Computed values

| Compound | System | Theory | Remark | Ruthenium 3d5/2 core-electron binding energy shift (ΔCEBE) from the same level in the substrate [eV] |
|---|---|---|---|---|
| clean RuAl(110) | surface Ru atom (bonded to 6 Al and 4 Ru, and to 2 C of the adsorbate; 0.2 Å above the adsorbate-free surface's top heavy atom) beside intact adsorbed tricarbonyl(2,3-dimethylbutadiene)ruthenium, coverage 1.00 per nm² | RPBE ΔSCF on r2SCAN+rVV10 geometries | its lab check passed, but had no case like this; at best metastable, as a reacted form is lower | 0.56 |